Simulation summary

Ti3Co4Cu (R-3m) was studied in r2SCAN meta-GGA, where its K<sub>0</sub> equals 167 GPa.

Within r²SCAN+U, Nd<sub>8</sub>Cr<sub>7</sub>RuO<sub>24</sub> (P-1) is found to have a K<sub>0</sub> of 194 GPa.